{"compound": "a-Ga-Zn-O (cation ratio Ga:Zn = 1:2)", "system": "O atom (neighbours Zn at 1.92 Å (which has 4 O), Zn at 1.96 Å (5 O), Zn at 1.97 Å (4 O), Ga at 2.21 Å (4 O); 2.95 Å from the defect) at an O vacancy (charge +1; the missing O was bonded to 1 Ga and 2 Zn; nearest metals Ga at 1.7 Å, Zn at 1.9 Å, Zn at 2.3 Å, Ga at 3.0 Å and Ga at 3.5 Å)", "method": "LAK on r2SCAN geometries", "remark": "not checked against measurements; a learned potential made the glass; this form is never the stable one in HSE06", "isotropic ¹⁷O hyperfine coupling [MHz]": -56.5, "principal ¹⁷O hyperfine value (smallest in size) [MHz]": -45.8, "principal ¹⁷O hyperfine value (middle in size) [MHz]": -45.9, "principal ¹⁷O hyperfine value (largest in size) [MHz]": -77.8}
{"compound": "amorphous multicomponent oxide with In, Ga and Zn cations in a mole ratio of 1:1:2", "system": "O atom (bonded to 2 In and 2 Zn; 2.59 Å from the defect) at an O vacancy holding one H (charge +1; as H on metal; the missing O was bonded to 2 In and 2 Zn; nearest metals Zn at 1.8 Å, In at 2.1 Å, In at 2.3 Å, Zn at 2.5 Å and In at 3.1 Å)", "method": "DFT (r2SCAN)", "remark": "not checked against measurements; a learned potential made the glass; without the cell's charged background, about 0.2 eV higher per unit of positive charge; with the core hole its sign may differ", "initial-state O 1s binding-energy shift (relative to its element's mean in the defect-free film) [eV]": 0.58, "initial-state O 1s binding-energy shift (relative to the same atom without the defect) [eV]": 0.09}
{"compound": "ZnO", "space_group": "P63mc", "system": "wurtzite structure, in shear on (0001) along [1-100], other stresses relaxed", "method": "RPBE", "true shear stress (at 1.4% shear strain) [GPa]": 0.53, "true shear stress (at 3.5% shear strain) [GPa]": 1.30, "true shear stress (at 7% shear strain) [GPa]": 2.56, "true shear stress (at 10.5% shear strain) [GPa]": 3.75, "true shear stress (at 14% shear strain) [GPa]": 4.84, "true shear stress (at 17.5% shear strain) [GPa]": 5.82}
{"compound": "interstitial Li in amorphous ZnSnO3", "system": "charge +1, mean over cells", "method": "DFT (r2SCAN)", "remark": "a learned potential made the glass", "Bader charge of Li (at the start of migration) [e]": 0.91, "net spin moment (at the start of migration) [μB]": 0, "distance from Li to its nearest atom (at the start of migration) [Å]": 1.91, "strain energy of the glass (at the start of migration) [eV]": 0.64}
{"compound": "low quartz (SiO2)", "system": "native oxygen interstitial, in its lowest form at each charge", "method": "DFT (r2SCAN)", "remark": "the supercell may bias an open shell's anisotropy; not checked against measurements", "slope of the formation energy with tensile biaxial strain in the (001) plane (charge -1, Fermi level at the valence band top) [meV/%]": -30, "slope of the formation energy with tensile strain under uniaxial stress along [100] (charge -1, Fermi level at the valence band top, minimum over orientations) [meV/%]": -35, "slope of the formation energy with tensile strain under uniaxial stress along [100] (charge -1, Fermi level at the valence band top, maximum over orientations) [meV/%]": 14}
{"compound": "reduced-density amorphous InGaZnO4 (ρ = 4.75 g cm⁻³)", "system": "O atom (bonded to 1 In, 1 Ga and 1 Zn; 3.07 Å from the defect) at an O vacancy holding two H (charge +2; as one H on metal and a hydroxyl; the missing O was bonded to 2 In and 1 Ga; nearest metals Ga at 1.7 Å, In at 2.0 Å, In at 2.3 Å, In at 3.6 Å and Zn at 4.6 Å)", "method": "LAK on r2SCAN geometries", "remark": "such values missed their lab check; a learned potential made the glass", "quadrupole coupling C_Q of ¹⁷O [MHz]": 4.74}
{"compound": "alpha-TeO2", "space_group": "P41212", "system": "interstitial C", "method": "DFT (r2SCAN)", "remark": "this charge state isn't settled", "distance from the C atom to its nearest neighbour, O (charge +4) [Å]": 1.27, "distance from the C atom to its nearest neighbour, O (charge +2) [Å]": 1.27, "distance from the C atom to its nearest neighbour, O (charge 0) [Å]": 1.19, "distance from the C atom to its nearest neighbour, O (charge -1) [Å]": 1.25, "distance from the C atom to its nearest neighbour, O (charge -2) [Å]": 1.36}
{"compound": "amorphous In-Ga-Zn oxide (In:Ga:Zn = 2:1:1)", "system": "In atom (neighbours O at 2.12, 2.15, 2.23, 2.23, 2.24 and 2.33 Å; nearest metal Zn at 2.89 Å; 4.93 Å from the defect) at an O vacancy (charge +1; the missing O was bonded to 1 In, 1 Ga and 1 Zn; nearest metals Ga at 1.6 Å, In at 2.3 Å, Zn at 2.6 Å, Ga at 3.4 Å and Zn at 3.5 Å)", "method": "HSE06 on r2SCAN geometries", "remark": "not checked against measurements; a learned potential made the glass; this method's Ga and In couplings were 30 to 70% too small in two measured radicals; the isotropic part lacks core polarization; this form is never the stable one in HSE06", "isotropic ¹¹⁵In hyperfine coupling [MHz]": 56.3, "principal ¹¹⁵In hyperfine value (smallest in size) [MHz]": 54.3, "principal ¹¹⁵In hyperfine value (middle in size) [MHz]": 54.6, "principal ¹¹⁵In hyperfine value (largest in size) [MHz]": 60.0}
{"compound": "a-Ga-Zn-O (cation ratio Ga:Zn = 5:1)", "system": "O atom (bonded to 2 Ga and 1 Zn; 3.08 Å from the defect) at an O vacancy holding two H (charge 0; as two H on metals; the missing O was bonded to 2 Ga and 2 Zn; nearest metals Zn at 1.8 Å, Ga at 2.0 Å, Ga at 2.1 Å, Zn at 2.3 Å and Ga at 3.3 Å)", "method": "HSE06 on r2SCAN geometries", "remark": "such values missed their lab check; a learned potential made the glass", "quadrupole coupling C_Q of ¹⁷O [MHz]": 5.97}
{"compound": "m-HfO2", "system": "hydrogen at an interstitial site, net spin 0 μB at charge +1 and 1 μB at charge 0, in a metastable form at charge 0", "method": "DFT (r2SCAN)", "remark": "one charge is never the lowest (negative U); one charge would lose its carrier to a band; the host also self-traps holes; such values missed their lab check", "emission width at 0 K (hole capture at charge 0) [eV]": 0.52}
{"compound": "gaseous GeMe3(StBu)", "system": "name: (tert-butanethiolato)trimethylgermane", "method": "r2SCAN-D4//ωB97X-D3(BJ)", "remark": "not checked against measurements", "vertical ionization energy [eV]": 7.98, "adiabatic ionization energy [eV]": 7.77}
{"compound": "reaction Ti(CH3CH(CH3)O)2* + H* → Ti(CH3CH(CH3)O)* + CH3CH(CH3)OH* on N/Ti-terminated TiN(100)", "method": "optB88-vdW//rev-vdW-DF2", "remark": "this method puts whole depositions too far uphill", "reaction energy (each species adsorbed separately) [eV]": 2.21}